Computed values

r²SCAN+rVV10 run on trigonal ordered ReS₁.₅Se₀.₅ [P3m1, No. 156] finished: volume = 18 Å³ per atom
GGA-PBEsol run on Al3P2As [P3m1] finished: lattice constant a = 3.917 Å, lattice constant c = 9.597 Å, density = 2.836 g/cm³, mean distance to the nearest neighbour = 2.382 Å, shortest distance from As to its first shell of neighbours = 2.425 Å, longest distance from As to its first shell of neighbours = 2.454 Å
GGA-PBEsol run on trigonal PtSeTe [P3m1, No. 156], uniaxial [11-20] strain of +1.2% finished: mean transverse strain = -0.461 %
GGA-PBEsol run on hexagonal TaTiC₂ [P-6m2, No. 187] finished: density of states within about 0.2 eV of the Fermi level = 0.291 states/eV per atom, mean Fermi velocity = 6.013 10⁵ m/s
r²SCAN run on trigonal Zr₂HfN₃ [P-3m1, No. 164], uniaxial [11-20] strain of -0.5% finished: density of states within about 0.4 eV of the Fermi level = 0.254 states/eV per atom, energy relative to the unstrained cell = 0.458 meV/atom, uniaxial stress, positive in tension = -2.379 GPa
SevenNet-0 (machine-learned potential) run on tetragonal Hf₂Ba₂O₅S [I4/mmm, No. 139] finished: bulk modulus = 143 GPa
PBE+U run on Rb3V3O8 [P-3m1] finished: formation energy = -2.4 eV per atom
r²SCAN run on Sr2SnTiO6 [Pmm2] finished: volume = 13 Å³ per atom
PBE0@PBE run on GaSe, two-dimensional structure finished: ionization potential = 6.7 eV
GGA-PBE run on orthorhombic PdTi₂Si₃ [C222, No. 21] finished: density = 5.383 g/cm³, mean distance to the nearest neighbour = 2.571 Å, lattice constant a = 4.827 Å, lattice constant b = 8.305 Å, lattice constant c = 8.815 Å, mean distance from the Pd site to its 10 nearest neighbours = 2.722 Å
GGA-PBE run on tetragonal ordered CoS₀.₅Se₀.₅ [P-4m2, No. 115] finished: calculated band gap = 0.0 eV
revTPSS run on monoclinic ordered Si₀.₅Sn₀.₅ [Cm, No. 8], biaxially strained by +3% in the (001) plane finished: volume = 21 Å³ per atom
r²SCAN run on hexagonal ZnMg₂O₃ [P6₃/mmc, No. 194] finished: volume = 11 Å³ per atom
GGA-PBEsol run on tetragonal Ti₂SrBaO₆ [P4mm, No. 99], +3% (001) biaxial strain, out-of-plane dimension fixed finished: mean electron effective mass = 0.62 electron masses
GW (G0W0 from PBE) run on cubic PtZrSi [F-43m, No. 216] finished: calculated smallest direct gap = 2.508 eV
r²SCAN run on Li4Mn5Ni3O16 [Cm] finished: net magnetic moment = 0.7 μB per atom